Computed values

According to harmonic transition-state theory on r²SCAN+rVV10//rev-vdW-DF2, the reaction C2H5* + O* → CH3CH* + OH* on Ir(100) (remark: the same calculation in rev-vdW-DF2 missed its lab check on barriers) has a base-10 logarithm of the per-site forward rate constant in s⁻¹ at 200 °C and unit coverages of 8.0, a base-10 logarithm of the per-site forward rate constant in s⁻¹ at 300 °C and unit coverages of 8.7, a base-10 logarithm of the per-site forward rate constant in s⁻¹ at 400 °C and unit coverages of 9.2 and a log10 of the site-normalized backward rate constant in s⁻¹ at unit coverages, 300 °C of 3.9.
At the harmonic transition-state theory on rev-vdW-DF2 level, the reaction acac* → CH3CCHC(CH3)O* + O* on Al-terminated NiAl(100) (acac: acetylacetonate) (remark: this method missed its lab check on barriers) shows a log10 k_fwd (s⁻¹) at 200 °C of 10.6, a log10 k_fwd (s⁻¹) at 300 °C of 11.0, a log10 k_fwd (s⁻¹) at 400 °C of 11.4 and a log10 of the site-normalized backward rate constant in s⁻¹ at unit coverages, 300 °C of 1.4.
At the harmonic transition-state theory on r²SCAN+rVV10//rev-vdW-DF2 level, the reaction Si₂H₆* → 2 SiH₃* on Si-terminated NbSi₂(101̄2) precovered with 7.8 CH₃O per nm² (in-plane cell area 1.53 nm²) (remark: the same calculation in rev-vdW-DF2 missed its lab check on clean surfaces' barriers; the surface itself rearranges; an adsorbed state may be short-lived; it may split as it lands; the barrier may be too low, as DFT didn't follow the whole path) shows a log10 k_fwd (s⁻¹) at 200 °C of -20.7, a log10 k_fwd (s⁻¹) at 300 °C of -15.2 and a log10 k_fwd (s⁻¹) at 400 °C of -11.3.
According to harmonic transition-state theory on r²SCAN+rVV10//rev-vdW-DF2, the reaction Al(EtCp)(CH3)* → Al(CH3)* + (EtCp)* on Al/Ru-terminated RuAl(110) (remark: the same calculation in rev-vdW-DF2 missed its lab check on barriers; an adsorbate's ring lies on the surface, and has nearly left its metal; the slab's lower magnetic state isn't used) has a log10 k_fwd (s⁻¹) at 200 °C of 12.0, a log10 k_fwd (s⁻¹) at 300 °C of 12.1 and a log10 k_fwd (s⁻¹) at 400 °C of 12.2.
According to harmonic transition-state theory on r²SCAN+rVV10//rev-vdW-DF2, CH₃CHCH₃* dissociation to CH₃CHCH₂* + H* on the TiN(100) surface exposing both N and Ti (remark: the same calculation in rev-vdW-DF2 missed its lab check on barriers) has a log10 k_fwd (s⁻¹) at 200 °C of 0.3, a log10 k_fwd (s⁻¹) at 300 °C of 2.6, a log10 k_fwd (s⁻¹) at 400 °C of 4.2 and a log10 of the site-normalized backward rate constant in s⁻¹ at unit coverages, 300 °C of 7.8.
According to harmonic transition-state theory on optB88-vdW//rev-vdW-DF2, the bond scission of adsorbed NH₂N that gives NHN* and H* on rhodium (100) (remark: the same calculation in rev-vdW-DF2 missed its lab check on barriers) has a log10 k_fwd (s⁻¹) at 200 °C of 5.0, a log10 k_fwd (s⁻¹) at 300 °C of 6.2, a log10 k_fwd (s⁻¹) at 400 °C of 7.0 and a log10 of the site-normalized backward rate constant in s⁻¹ at unit coverages, 300 °C of 0.9.
At the harmonic transition-state theory on rev-vdW-DF2 level, the reaction Si2H6* → SiH3SiH2* + H* on Si-terminated CoSi2(111) precovered with 3.4 acac per nm² (1.49 nm² cell, acac: acetylacetonate) (remark: this method missed its lab check on clean surfaces' barriers; the layer has a lower arrangement that the search missed; the surface itself rearranges; the layer rearranges into a higher form than its reference, and a lower one may exist) shows a log10 k_fwd (s⁻¹) at 200 °C of 0.5, a log10 k_fwd (s⁻¹) at 300 °C of 2.2, a log10 k_fwd (s⁻¹) at 400 °C of 3.4 and a log10(sr) at 300 °C, with sr the reactive sticking coefficient without blocking by the layer of -10.7.
According to harmonic transition-state theory on RPBE//rev-vdW-DF2, the reaction CH3CH(CH3)OH* → CH3CH(CH3)O* + H* on Ru(0001) precovered with 1.9 (Cp) per nm² (1.59 nm² cell) (remark: may be too fast, as any rise to the separated fragments isn't counted; the reactant is unbound in this method, so this means little) has a log10 k_fwd (s⁻¹) at 200 °C of 7.9, a log10 k_fwd (s⁻¹) at 300 °C of 8.8 and a log10 k_fwd (s⁻¹) at 400 °C of 9.4.
At the harmonic transition-state theory on r²SCAN+rVV10//rev-vdW-DF2 level, the reaction CH3C(CH3)N* → CH3C(CH2)N* + H* on Al/Cu-terminated θ-CuAl2(101) (remark: the same calculation in rev-vdW-DF2 missed its lab check on barriers) shows a log10 k_fwd (s⁻¹) at 200 °C of 2.1, a log10 k_fwd (s⁻¹) at 300 °C of 3.8, a log10 k_fwd (s⁻¹) at 400 °C of 5.0 and a log10 of the site-normalized backward rate constant in s⁻¹ at unit coverages, 300 °C of 5.8.
According to harmonic transition-state theory on RPBE//rev-vdW-DF2, the reaction SiH3CH3* → CH3* + SiH3* on Co/Si-terminated CoSi(100) precovered with 1.9 (EtCp) per nm² (in-plane cell area 1.56 nm²) (remark: it may split as it lands) has a log10 k_fwd (s⁻¹) at 200 °C of 1.7, a log10 k_fwd (s⁻¹) at 300 °C of 3.5 and a log10 k_fwd (s⁻¹) at 400 °C of 4.7.
According to harmonic transition-state theory on rev-vdW-DF2, the reaction MoH2(EtCp)2* → MoH2(EtCp)* + (EtCp)* on Mo(110) precovered with 9.1 O per nm² (in-plane cell area 1.75 nm²) (remark: this method missed its lab check on clean surfaces' barriers; an adsorbate's ring lies on the surface, and has nearly left its metal; may be too fast, as any rise to the separated fragments isn't counted) has a log10 k_fwd (s⁻¹) at 200 °C of 9.6, a log10 k_fwd (s⁻¹) at 300 °C of 10.1 and a log10 k_fwd (s⁻¹) at 400 °C of 10.4.
At the harmonic transition-state theory on RPBE//rev-vdW-DF2 level, the Al(CH₃)₃* → Al(CH₃)₂* + CH₃* step on a mixed Al/Sc-terminated Al₃Sc(111) slab carrying 7.7 co-adsorbed Br per nm² (in-plane cell area 1.16 nm²) (remark: may be too fast, as any rise to the separated fragments isn't counted; the reactant is unbound in this method, so this means little) shows a log10 k_fwd (s⁻¹) at 200 °C of -20.8, a log10 k_fwd (s⁻¹) at 300 °C of -15.5 and a log10 k_fwd (s⁻¹) at 400 °C of -11.8.
At the harmonic transition-state theory on RPBE//rev-vdW-DF2 level, the reaction Al(C2H5)(Cp)* → Al(Cp)* + C2H5* on Al/Co-terminated CoAl(110) (remark: an adsorbate's ring lies on the surface, and has nearly left its metal) shows a log10 k_fwd (s⁻¹) at 200 °C of -3.0, a log10 k_fwd (s⁻¹) at 300 °C of -0.5 and a log10 k_fwd (s⁻¹) at 400 °C of 1.3.
According to harmonic transition-state theory on optB88-vdW//rev-vdW-DF2, the surface reaction Ti(CH₃)Cl₃* + SiI₃* → Ti(CH₃)Cl₂* + SiClI₃* on an Si-terminated (021) slab of C49-TiSi₂ (axes a < c < b) (remark: the same calculation in rev-vdW-DF2 missed its lab check on barriers; an adsorbed state has a lower form, perhaps behind a barrier; the surface itself rearranges; an adsorbate has partly split; DFT didn't follow the whole path) has a base-10 logarithm of the per-site forward rate constant in s⁻¹ at 200 °C and unit coverages of 7.1, a base-10 logarithm of the per-site forward rate constant in s⁻¹ at 300 °C and unit coverages of 8.0 and a base-10 logarithm of the per-site forward rate constant in s⁻¹ at 400 °C and unit coverages of 8.7.
At the harmonic transition-state theory on rev-vdW-DF2 level, dissociation of adsorbed Al(CH₃)F into Al(CH₃)* and F* on Al-terminated Ni₂Al₃(101̄1) (remark: this method missed its lab check on barriers) shows a log10 k_fwd (s⁻¹) at 200 °C of 9.3, a log10 k_fwd (s⁻¹) at 300 °C of 10.0, a log10 k_fwd (s⁻¹) at 400 °C of 10.5 and a log10 of the site-normalized backward rate constant in s⁻¹ at unit coverages, 300 °C of 7.2.
According to harmonic transition-state theory on optB88-vdW//rev-vdW-DF2, the reaction SiCl4* → SiCl3* + Cl* on Si-terminated IrSi(011) (axes b < a < c) precovered with 5.1 F per nm² (1.57 nm² cell) (remark: the same calculation in rev-vdW-DF2 missed its lab check on clean surfaces' barriers; the barrier may be too high, as the path starts above the reactants' lowest state; the surface itself rearranges; the layer rearranges into a higher form than its reference, and a lower one may exist; may be too fast, as any rise to the separated fragments isn't counted) has a log10 k_fwd (s⁻¹) at 200 °C of -8.6, a log10 k_fwd (s⁻¹) at 300 °C of -5.0, a log10 k_fwd (s⁻¹) at 400 °C of -2.5 and a log10(sr) at 300 °C, with sr the reactive sticking coefficient without blocking by the layer of -15.8.
At the harmonic transition-state theory on r²SCAN+rVV10//rev-vdW-DF2 level, the reaction Hf(N(CH3)2)3(NH3)* → Hf(HN(CH3)2)(N(CH3)2)2(NH2)* on Hf/N-terminated HfN(100) (remark: the same calculation in rev-vdW-DF2 missed its lab check on barriers) shows a log10 k_fwd (s⁻¹) at 200 °C of 4.7, a log10 k_fwd (s⁻¹) at 300 °C of 6.3, a log10 k_fwd (s⁻¹) at 400 °C of 7.4 and a base-10 logarithm of the reverse reaction rate constant in s⁻¹ at 300 °C of 0.6.
At the harmonic transition-state theory on RPBE//rev-vdW-DF2 level, Al(CH₃CH(CH₂)CH₃)2(a) + ZrI₄(a) → Al(CH₃CH(CH₂)CH₃)2I(a) + ZrI₃(a) on Al-terminated D023-ZrAl₃ (110) (remark: close to its periodic image, so may depend on the cell's size) shows a base-10 logarithm of the per-site forward rate constant in s⁻¹ at 200 °C and unit coverages of 4.8, a base-10 logarithm of the per-site forward rate constant in s⁻¹ at 300 °C and unit coverages of 6.2, a base-10 logarithm of the per-site forward rate constant in s⁻¹ at 400 °C and unit coverages of 7.2 and a log10 of the site-normalized backward rate constant in s⁻¹ at unit coverages, 300 °C of 8.1.
At the harmonic transition-state theory on rev-vdW-DF2 level, WOCl₄(ads) → WCl₄(ads) + O(ads) on tetragonal WSi₂(112) (Si termination, Si precoverage 14.5 nm⁻²) (in-plane cell area 1.24 nm²) (remark: this method missed its lab check on clean surfaces' barriers; the surface itself rearranges; the layer rearranges into a lower form than its reference; the barrier may be too high, as the path starts above the reactants' lowest state; the saddle has no imaginary mode on a rigid slab; the search may have missed a lower arrangement of the layer; further bonds break past the saddle) shows a log10 k_fwd (s⁻¹) at 200 °C of 7.1, a log10 k_fwd (s⁻¹) at 300 °C of 8.1 and a log10 k_fwd (s⁻¹) at 400 °C of 8.9.
According to harmonic transition-state theory on rev-vdW-DF2, Si₂H₆(ads) → SiH₃SiH₂(ads) + H(ads) on Mo₃Si(110) (Si termination, Si precoverage 8.9 nm⁻²) (in-plane cell area 1.35 nm²) (remark: this method missed its lab check on clean surfaces' barriers) has a log10 k_fwd (s⁻¹) at 200 °C of 7.0, a log10 k_fwd (s⁻¹) at 300 °C of 7.8, a log10 k_fwd (s⁻¹) at 400 °C of 8.3, a log10 of the site-normalized backward rate constant in s⁻¹ at unit coverages, 300 °C of 0.9 and a log10 of the reactive sticking probability at 300 °C of -3.4.
According to harmonic transition-state theory on optB88-vdW//rev-vdW-DF2, Co(CO)₂(NO)(ads) → Co(CO)₂(ads) + NO(ads) on Co(0001) (remark: the same calculation in rev-vdW-DF2 missed its lab check on barriers; a ligand is bound by another atom than usual) has a log10 k_fwd (s⁻¹) at 200 °C of 11.8, a log10 k_fwd (s⁻¹) at 300 °C of 12.0 and a log10 k_fwd (s⁻¹) at 400 °C of 12.1.
According to harmonic transition-state theory on RPBE//rev-vdW-DF2, SiH₃Cl* → SiH₃* + Cl* over Ni/Si-terminated NiSi(111) carrying 1.9 dmap/nm² (1.54 nm² cell, dmap: 1-dimethylamino-2-propoxide) (remark: the layer has a lower arrangement that the search missed; the barrier may be too low, as DFT didn't follow the whole path; the reactant is unbound in this method, so this means little) has a log10 k_fwd (s⁻¹) at 200 °C of 9.9, a log10 k_fwd (s⁻¹) at 300 °C of 10.3 and a log10 k_fwd (s⁻¹) at 400 °C of 10.6.
According to harmonic transition-state theory on optB88-vdW//rev-vdW-DF2, the reaction TaCp(NH)* → Ta(NH)* + (Cp)* on N-terminated ε-TaN(10-11) (remark: the same calculation in rev-vdW-DF2 missed its lab check on barriers; the saddle has no imaginary mode on a rigid slab; a much lower path may exist) has a log10 k_fwd (s⁻¹) at 200 °C of -15.0, a log10 k_fwd (s⁻¹) at 300 °C of -10.2, a log10 k_fwd (s⁻¹) at 400 °C of -6.9 and a log10 of the site-normalized backward rate constant in s⁻¹ at unit coverages, 300 °C of -3.1.
According to harmonic transition-state theory on RPBE//rev-vdW-DF2, the reaction NH3* → NH2* + H* on Ru/Si-terminated CsCl-type RuSi(110) precovered with 6.2 N per nm² (0.97 nm² cell) (remark: the surface itself rearranges) has a log10 k_fwd (s⁻¹) at 200 °C of -0.1, a log10 k_fwd (s⁻¹) at 300 °C of 2.2 and a log10 k_fwd (s⁻¹) at 400 °C of 3.9.
According to harmonic transition-state theory on optB88-vdW//rev-vdW-DF2, Mo(NH₃)I₃_ads → MoI₃_ads + NH₃_ads on Mo₂N(001) (β phase, Mo/N surface termination) (remark: the same calculation in rev-vdW-DF2 missed its lab check on barriers; close to its periodic image, so may depend on the cell's size; no saddle, as the path falls straight to the products; further bonds break past the saddle) has a log10 k_fwd (s⁻¹) at 200 °C of 10.1, a log10 k_fwd (s⁻¹) at 300 °C of 10.6 and a log10 k_fwd (s⁻¹) at 400 °C of 10.9.
According to harmonic transition-state theory on r²SCAN+rVV10//rev-vdW-DF2, the reaction SiCH3* → CH3* + Si* on Si-terminated TaSi2(10-12) precovered with 11.8 Si per nm² (in-plane cell area 1.53 nm²) (remark: the same calculation in rev-vdW-DF2 missed its lab check on clean surfaces' barriers; the surface itself rearranges; the barrier may be too high, as the path starts above the reactants' lowest state) has a log10 k_fwd (s⁻¹) at 200 °C of -7.6, a log10 k_fwd (s⁻¹) at 300 °C of -4.0, a log10 k_fwd (s⁻¹) at 400 °C of -1.5 and a log10 of the site-normalized backward rate constant in s⁻¹ at unit coverages, 300 °C of -7.4.
At the harmonic transition-state theory on r²SCAN+rVV10//rev-vdW-DF2 level, the reaction Pt(Cp)* + H* → Pt* + CpH* on Pt(111) (remark: the same calculation in rev-vdW-DF2 missed its lab check on barriers; the saddle is only one stage's, and another may be higher; DFT didn't follow the whole path) shows a base-10 logarithm of the per-site forward rate constant in s⁻¹ at 200 °C and unit coverages of -1.0, a base-10 logarithm of the per-site forward rate constant in s⁻¹ at 300 °C and unit coverages of 1.4, a base-10 logarithm of the per-site forward rate constant in s⁻¹ at 400 °C and unit coverages of 3.1 and a log10 of the site-normalized backward rate constant in s⁻¹ at unit coverages, 300 °C of 5.3.
According to harmonic transition-state theory on r²SCAN+rVV10//rev-vdW-DF2, the reaction SiH3CH3* → SiH2CH3* + H* on Si-terminated PtSi(011) (axes b < a < c) precovered with 4.4 PF3 per nm² (in-plane cell area 1.58 nm²) (remark: the same calculation in rev-vdW-DF2 missed its lab check on clean surfaces' barriers; the layer rearranges into a lower form than its reference; the layer has a lower arrangement that the search missed; counts from the reactant's rearranged layer; the search may have missed a lower arrangement of the layer) has a log10 k_fwd (s⁻¹) at 200 °C of 6.3, a log10 k_fwd (s⁻¹) at 300 °C of 7.1 and a log10 k_fwd (s⁻¹) at 400 °C of 7.6.
According to harmonic transition-state theory on r²SCAN+rVV10//rev-vdW-DF2, the reaction Si3H8* → SiH3SiH2SiH2* + H* on Si-terminated MnP-type RhSi(011) (axes b < a < c) precovered with 10.1 F per nm² (1.58 nm² cell) (remark: the same calculation in rev-vdW-DF2 missed its lab check on clean surfaces' barriers; the surface itself rearranges; the layer rearranges into a lower form than its reference; the layer has a lower arrangement that the search missed; counts from the reactant's rearranged layer; may include a further rebuilding of the surface; a lower path, on which other bonds change too, may exist; the barrier may be too low, as DFT didn't follow the whole path; DFT didn't follow the whole path) has a log10 k_fwd (s⁻¹) at 200 °C of 11.1, a log10 k_fwd (s⁻¹) at 300 °C of 11.4 and a log10 k_fwd (s⁻¹) at 400 °C of 11.6.
According to harmonic transition-state theory on optB88-vdW//rev-vdW-DF2, the MoSi₂(110) surface step SiF₂(a) → SiF(a) + F(a) (tetragonal phase, Mo/Si-terminated) (remark: the same calculation in rev-vdW-DF2 missed its lab check on barriers) has a log10 k_fwd (s⁻¹) at 200 °C of 2.5, a log10 k_fwd (s⁻¹) at 300 °C of 4.2, a log10 k_fwd (s⁻¹) at 400 °C of 5.4, a log10 of the site-normalized backward rate constant in s⁻¹ at unit coverages, 300 °C of 8.2 and a log10 of the reactive sticking probability at 300 °C of 0.0.
At the harmonic transition-state theory on optB88-vdW//rev-vdW-DF2 level, AlH(CH₃)₂* → AlH(CH₃)* + CH₃* on the (110) face of IrAl, Al/Ir-terminated, with 7.8 CH₃ nm⁻² preadsorbed (in-plane cell area 1.02 nm²) (remark: the same calculation in rev-vdW-DF2 missed its lab check on clean surfaces' barriers; an adsorbed state may be short-lived; the saddle has no imaginary mode on a rigid slab; the surface itself rearranges; the layer rearranges into a higher form than its reference, and a lower one may exist) shows a log10 k_fwd (s⁻¹) at 200 °C of -7.6, a log10 k_fwd (s⁻¹) at 300 °C of -4.5 and a log10 k_fwd (s⁻¹) at 400 °C of -2.3.
At the harmonic transition-state theory on RPBE//rev-vdW-DF2 level, the reaction WO(C6H6)* → WO* + C6H6* on W(110) (remark: an adsorbate's ring lies on the surface, and has nearly left its metal) shows a log10 k_fwd (s⁻¹) at 200 °C of 4.9, a log10 k_fwd (s⁻¹) at 300 °C of 6.4 and a log10 k_fwd (s⁻¹) at 400 °C of 7.5.